{"compound": "LuHfNO2", "space_group": "No. 74", "method": "B1WC", "computed E_g [eV]": 1.75}
{"compound": "BaMgAu", "space_group": "No. 129", "method": "r²SCAN+rVV10", "electronic density of states near the Fermi level (within about 0.2 eV) [states/eV per atom]": 0.679}